Calculated properties

Calculations on In3 Te4 (space group R-3m) (uniaxial strain ε = +1.5% along [0001]) with r2SCAN+D3(BJ) yield a density of states within about 0.2 eV of the Fermi energy of 0.190 states/eV per atom, an elastic strain energy of 0.670 meV/atom and a uniaxial stress σ (positive in tension) of 0.433 GPa. With r2SCAN, we obtain for Mg2 Ni2 Si3 (space group C2/m) (2 GPa) a density of states within about 0.2 eV of the Fermi energy of 0.275 states/eV per atom. Calculations on Pd1 Pt1 Si2 (space group P4/mmm) with TM yield a density of states within about 0.2 eV of the Fermi energy of 0.345 states/eV per atom, a Fermi velocity averaged over the Fermi surface of 8.801 10⁵ m/s and an energy relative to the Fm-3m phase of 23.69 meV/atom. With HSE06, we obtain for Au1 Ir3 Y4 (space group P4/mmm) (remark: doubtful) a density of states within about 0.2 eV of the Fermi energy of 0.346 states/eV per atom. With N12, we obtain for Ag2 Mo1 (space group Cmcm) a density of states within about 0.2 eV of the Fermi energy of 0.909 states/eV per atom. With vdW-DF2, we obtain for Lu3 O1 (space group R-3c) a density of states within about 0.2 eV of the Fermi energy of 0.913 states/eV per atom. Calculations on Pt3 Se4 Te2 (space group Cm) (6 GPa) with r2SCAN+D3(BJ) yield a density of states within about 0.2 eV of the Fermi energy of 0.296 states/eV per atom. With LDA, we obtain for MnP-type palladium monosilicide a density of states within about 0.2 eV of the Fermi energy of 0.248 states/eV per atom. Calculations on Sn3S4Te2 (space group P-3m1) with rev-vdW-DF2 yield a density of states within about 0.2 eV of the Fermi energy of 0.361 states/eV per atom. With LAK, we obtain for ZrMoW (space group Imma) a density of states within about 0.2 eV of the Fermi energy of 0.437 states/eV per atom. Calculations on Ga1 Pt3 Y4 (space group Pmm2) with LDA yield a density of states within about 0.2 eV of the Fermi energy of 0.690 states/eV per atom. Calculations on A15 triniobium tin (space group Pm-3n) (biaxially strained by -3% in the (110) plane, cell otherwise fixed) with r2SCAN (remark: doubtful: the cells may differ in a second way, such as a distortion that only some of them made, so their differences needn't come from the stated change) yield a density of states within about 0.2 eV of the Fermi energy of 1.190 states/eV per atom. With PBEsol, we obtain for Fe1 Hf3 Rh2 (space group P4/mmm) (biaxially strained by +2.4% in the (001) plane, cell otherwise fixed) a density of states within about 0.2 eV of the Fermi energy of 0.838 states/eV per atom, a near-E_F spin polarization of 9.43 %, a max. atomic spin moment m_s of 0.916 μ_B and a mean biaxial stress (tension positive) of 7.481 GPa. With PBEsol, we obtain for Co1 N2 Sn2 (space group I4/mmm) a density of states within about 0.2 eV of the Fermi energy of 0.652 states/eV per atom and a near-E_F spin polarization of -49.78 %. With PBEsol, we obtain for CoCu7 (space group P-6m2) (on the lattice of Cu7Ag) a density of states within about 0.2 eV of the Fermi energy of 0.743 states/eV per atom, a near-E_F spin polarization of -54.22 % and a max. atomic spin moment m_s of 1.213 μ_B. With HSE06, we obtain for C1 Co1 Cr1 Fe1 Y1 (space group Pmmm) (biaxial ε_∥ = -3%, (001) plane) a density of states within about 0.2 eV of the Fermi energy of 0.415 states/eV per atom, a near-E_F spin polarization of -43.85 % and a max. atomic spin moment m_s of 2.413 μ_B. With r2SCAN, we obtain for GdRhP (space group I41md) a density of states within about 0.2 eV of the Fermi energy of 0.473 states/eV per atom, a near-E_F spin polarization of 9.98 % and a max. atomic spin moment m_s of 6.806 μ_B. Calculations on Ba1 Cl6 Mo1 (space group R-3) with PBEsol+SOC yield a density of states within about 0.2 eV of the Fermi energy of 0.708 states/eV per atom, a max. atomic spin moment m_s of 1.610 μ_B and a maximum absolute local orbital moment of 0.139 μ_B. Calculations on MgCd3S3Se (space group Pmmm) (+1.5% biaxial strain in the (100) plane, other dimensions held) with PBEsol yield a density of states within about 0.2 eV of the Fermi energy of 0.081 states/eV per atom, an elastic strain energy of 4.350 meV/atom and a mean biaxial stress (tension positive) of 2.543 GPa. Calculations on Al3 Nb1 Ru4 (space group Cmmm) (biaxial ε_∥ = -0.8%, (100) plane) with HSE06 yield a density of states within about 0.2 eV of the Fermi energy of 0.238 states/eV per atom, an elastic strain energy of 2.657 meV/atom and a mean biaxial stress (tension positive) of -3.983 GPa. Calculations on Au2 Nb3 (space group I4/mmm) (uniaxial strain ε = -1.5% along [001]) with LAK yield a density of states within about 0.2 eV of the Fermi energy of 0.624 states/eV per atom. With HSE06, we obtain for Br6 Cs1 K1 U1 (space group F-43m) (remark: doubtful) a density of states within about 0.2 eV of the Fermi energy of 0.914 states/eV per atom and a near-E_F spin polarization of 100 %. Calculations on Nb1 S1 Se2 Te3 Zr2 (space group Cm) with rVV10 yield a density of states within about 0.2 eV of the Fermi energy of 0.487 states/eV per atom, a shear modulus (VRH average) of 19.15 GPa, an E_VRH of 48.03 GPa and a polycrystalline Poisson's ratio ν (Hill average) of 0.254. Calculations on anti-CdI2-type Ti2O (space group P-3m1) (-1% uniaxial strain along [1-100]) with PBEsol yield a density of states within about 0.2 eV of the Fermi energy of 0.362 states/eV per atom, a Fermi velocity averaged over the Fermi surface of 3.733 10⁵ m/s, an elastic strain energy of 1.105 meV/atom and a uniaxial stress σ (positive in tension) of -2.780 GPa.